DFT results

Formula; Case; Method; Remark; ΔE_uptake of the ligand [eV]
fluorinated α-Al2O3(0001), with 10.2 F per nm²; reaction Al* + CO(g) → Al(CO)* at a top Al atom (originally bonded to 3 F and 3 O), in a rebuilt form of the surface, 1.37 nm² cell; r²SCAN+rVV10; "not checked against measurements; the starting site has a lower form; the surface has many rebuilt forms, and lower ones may exist"; -0.91